| compound | space group | system | functional | result |
|---|---|---|---|---|
| Ti6Nb2C7 | P4332 | - | r2SCAN | shear modulus μ 176 GPa; Young's modulus 423 GPa |
| FeMoN₂ | P6₃/mmc | (10-13) slab | r2SCAN | electron work function 4.00 eV |
| HoZnAsO | R-3m | - | HSE06 | crystal density 7.72 g/cm^3; energy relative to competing phases 17 meV/atom |
| La₃RuPt₂In₃ | P-6 | - | r2SCAN | volume 23.6 Å³ per atom |
| W24N47Br | P1 | - | r2SCAN | computed VBM–CBM gap 0.47 eV |
| SrPb₂TeSe₂ | P-3m1 | - | r2SCAN+rVV10 | incompressibility 48 GPa |
| YSiBO5 | P21/c | - | r2SCAN | volume 10.5 Å³ per atom |
| CaNiFeO(PO₄)₂ | Pnma | neutral Ni vacancy, under nickel-rich conditions | r2SCAN+U | energy of formation 4.37 eV |
| LiCuZn4Al2O8 | Pm | - | r2SCAN | shear modulus μ 46 GPa; Young's modulus 122 GPa |
| W3Sb2O12 | R32 | - | r2SCAN+U+rVV10 | volume 14.2 Å³ per atom |
| ScMoGe | I4/mmm | - | r2SCAN | incompressibility 136 GPa |
| Mn₇Pt₂I₁₄ | P-3 | - | r2SCAN+U+rVV10 | crystal density 5.65 g/cm^3; energy relative to competing phases 118 meV/atom |